Computed values

Q: What does RPBE give for Ta at the Σ7 (21-30) symmetric tilt boundary about [0001] in hcp Ru (1.64 solute atoms/nm²) (remark: the same calculation in r2SCAN missed its lab check)?
A: The segregation energy at the most favorable segregation site, referenced to the lowest-energy bulk Ru site (negative means segregation is favorable) is -0.97 eV.